First-principles data

With PBE, we obtain for IrNb3 in Pm-3n a mass per unit volume of 11.35 g cm⁻³, a mean NN distance of 2.659 Å, a cell length a of 5.166 Å and a mean Nb-site bond distance (CN = 14) of 3.002 Å. Experimentally, IrNb3 (Pm-3n) has a density of 11.52 g/cm³ and a = 5.131 Å (A15, 298 K).
Calculations on MnFe7 in Cmmm with optB88-vdW yield a near-Fermi-level density of states (DOS, window half-width ≈ 0.2 eV) of 1.009 states/eV per atom, a spin polarisation in the vicinity of the Fermi level of 45.30 % and a highest spin moment of any atom of 2.225 μB.